DFT results

crystal & case & theory & remark & ε(-1/-2) − E_VBM, a-La2O3 [eV] \\
\hline
interstitial O near the interface of amorphous La2O3 on amorphous SiO2 & 5.3 Å into the amorphous La2O3 from interface 1, bonded to 3 La + 1 O at charge +2, bonded to 4 La at charge -2 & DFT (r2SCAN) & one site in one model; a metastable level in HSE06; includes a wider rearrangement of the stack; the defect moves or rebonds away from this site; the same calculation in HSE06 missed its lab check & 0.43 \\